Computed values

1. gaseous SeS2, name: selenium disulfide: r²SCAN-D4//ωB97X-D3(BJ) (remark: not checked against measurements) adiabatic ionisation energy to the rearranged cation 8.79 eV, electron affinity (vertical) 2.43 eV, vertical electron detachment energy of the anion 2.62 eV
2. gaseous ReO2Br, name: bromodioxorhenium: B2GP-PLYP-D3(BJ)//ωB97X-D3(BJ) (remark: not checked against measurements) first adiabatic ionization energy 9.50 eV, electron affinity (vertical) 2.06 eV, adiabatic electron affinity E_ea 2.33 eV, vertical electron detachment energy of the anion 2.56 eV
3. gaseous GaCl(OPh), name: chloro(phenoxo)gallium: ωB97M-V//ωB97X-D3(BJ) (remark: not checked against measurements) adiabatic ionisation energy to the rearranged cation 7.37 eV
4. gaseous CH3OO, name: methylperoxyl radical: CCSD(T)//ωB97X-D3(BJ) (remark: the ion is at best metastable) first adiabatic ionization energy 10.20 eV
5. gaseous AsBr3, name: arsenic tribromide: ωB97M-V//ωB97X-D3(BJ) (remark: not checked against measurements) first adiabatic ionization energy 9.76 eV, electron affinity (vertical) 0.64 eV, adiabatic electron affinity E_ea 2.01 eV, vertical electron detachment energy of the anion 4.01 eV
6. gaseous BHI, name: hydridoiodoboron: PBE0-D3(BJ)//ωB97X-D3(BJ) first adiabatic ionization energy 7.42 eV
7. gaseous Mo(CO)2(PH3), name: dicarbonyl(phosphine)molybdenum: PBE0-D3(BJ)//ωB97X-D3(BJ) (remark: not checked against measurements; a ground state's spin is unsure) first adiabatic ionization energy 7.10 eV
8. gaseous OsS2, name: osmium disulfide: CCSD(T)//ωB97X-D3(BJ) (remark: not checked against measurements; spin-contaminated) first adiabatic ionization energy 8.55 eV, electron affinity (vertical) 2.52 eV
9. gaseous [GaH3]2, name: gallium trihydride dimer: B2GP-PLYP-D3(BJ)//ωB97X-D3(BJ) (remark: not checked against measurements) AIE (cation is a loosely bound fragment complex) 8.89 eV, adiabatic electron affinity including structural rearrangement of the anion 0.61 eV, VDE of the rearranged anion 2.95 eV
10. gaseous LaMe, name: methyllanthanum: B2GP-PLYP-D3(BJ)//ωB97X-D3(BJ) (remark: not checked against measurements) first adiabatic ionization energy 5.45 eV
11. gaseous Mo(O)Et, name: ethyloxomolybdenum: B2GP-PLYP-D3(BJ)//ωB97X-D3(BJ) (remark: not checked against measurements; a ground state's spin is unsure) adiabatic ionisation energy to the rearranged cation 7.05 eV
12. gaseous ZnMe(NMe3), name: methyl(trimethylamine)zinc: ωB97M-V//ωB97X-D3(BJ) (remark: not checked against measurements) first adiabatic ionization energy 4.67 eV
13. gaseous SiHClI2, name: chlorodiiodosilane: B2GP-PLYP-D3(BJ)//ωB97X-D3(BJ) (remark: not checked against measurements) adiabatic ionisation energy to the rearranged cation 9.30 eV, adiabatic electron affinity E_ea 1.25 eV, vertical electron detachment energy of the anion 2.55 eV
14. gaseous Ge(CH2tBu)Cl3, name: trichloro(neopentyl)germane: ωB97M-V//ωB97X-D3(BJ) (remark: not checked against measurements; the ion is at best metastable) first adiabatic ionization energy 9.86 eV
15. gaseous PHBr2, name: dibromophosphine: CCSD(T)//ωB97X-D3(BJ) (remark: not checked against measurements) first adiabatic ionization energy 9.41 eV, electron affinity (vertical) 0.06 eV, adiabatic electron affinity E_ea 1.61 eV
16. gaseous MoCl6, name: molybdenum hexachloride: ωB97M-V//ωB97X-D3(BJ) (remark: not checked against measurements; far from the other functionals) adiabatic ionisation energy to the rearranged cation 8.73 eV, electron affinity (vertical) 4.88 eV, adiabatic electron affinity E_ea 5.13 eV, vertical electron detachment energy of the anion 5.21 eV
17. gaseous RuO4, name: ruthenium tetroxide: PBE0-D3(BJ)//ωB97X-D3(BJ) (remark: not checked against measurements; the double hybrid and the other functionals disagree) first adiabatic ionization energy 12.06 eV, vertical electron detachment energy of the anion 3.27 eV
18. gaseous tBuNH2, name: tert-butylamine: r²SCAN-D4//ωB97X-D3(BJ) first adiabatic ionization energy 8.26 eV
19. gaseous ZrF2Cl, name: chlorodifluorozirconium: r²SCAN-D4//ωB97X-D3(BJ) (remark: not checked against measurements) first adiabatic ionization energy 7.85 eV, electron affinity (vertical) 0.89 eV, adiabatic electron affinity E_ea 0.94 eV, vertical electron detachment energy of the anion 1.00 eV
20. gaseous BCl2(NEt2), name: dichloro(diethylamino)borane: B2GP-PLYP-D3(BJ)//ωB97X-D3(BJ) (remark: not checked against measurements) first adiabatic ionization energy 8.90 eV
21. gaseous PdOBr, name: bromooxopalladium: ωB97M-V//ωB97X-D3(BJ) (remark: not checked against measurements; a ground state's spin is unsure; spin-contaminated) first adiabatic ionization energy 9.87 eV
22. gaseous ZnEt(nPr), name: ethyl(propyl)zinc: r²SCAN-D4//ωB97X-D3(BJ) (remark: not checked against measurements) first adiabatic ionization energy 7.75 eV
23. gaseous CF2CI: ωB97M-V//ωB97X-D3(BJ) (remark: not checked against measurements) first adiabatic ionization energy 8.80 eV
24. gaseous BCl2(SMe2), name: dichloro(dimethyl sulfide)boron: ωB97M-V//ωB97X-D3(BJ) (remark: not checked against measurements) first adiabatic ionization energy 5.47 eV
25. gaseous Ta(NEt2), name: (diethylamido)tantalum: ωB97M-V//ωB97X-D3(BJ) (remark: not checked against measurements; a ground state's spin is unsure) adiabatic ionisation energy to the rearranged cation 6.45 eV
26. gaseous CoCp(CO)(PH3), name: carbonyl(cyclopentadienyl)(phosphine)cobalt: B2GP-PLYP-D3(BJ)//ωB97X-D3(BJ) (remark: not checked against measurements; the double hybrid and the other functionals disagree) first adiabatic ionization energy 7.34 eV, adiabatic electron affinity E_ea -0.92 eV
27. gaseous Sn(NHMe), name: (methylamido)tin: ωB97M-V//ωB97X-D3(BJ) (remark: not checked against measurements) first adiabatic ionization energy 6.45 eV
28. gaseous Te(NH2)(NEtMe), name: amido(ethylmethylamido)tellurium: ωB97M-V//ωB97X-D3(BJ) (remark: not checked against measurements; the ion is at best metastable) first adiabatic ionization energy 7.15 eV
29. gaseous MoF4(NHMe), name: tetrafluoro(methylamido)molybdenum: ωB97M-V//ωB97X-D3(BJ) (remark: not checked against measurements) first adiabatic ionization energy 9.24 eV
30. gaseous GaMe2(NEtMe), name: (ethylmethylamido)dimethylgallium: r²SCAN-D4//ωB97X-D3(BJ) (remark: not checked against measurements) first adiabatic ionization energy 7.10 eV
31. gaseous GeH2(OtBu), name: (tert-butoxo)dihydridogermanium: ωB97M-V//ωB97X-D3(BJ) (remark: not checked against measurements) first adiabatic ionization energy 6.95 eV
32. gaseous Ni(OH)(Me-amd), name: (N,N'-dimethylacetamidinato)(hydroxo)nickel: B2GP-PLYP-D3(BJ)//ωB97X-D3(BJ) (remark: not checked against measurements; a ground state's spin is unsure) first adiabatic ionization energy 7.61 eV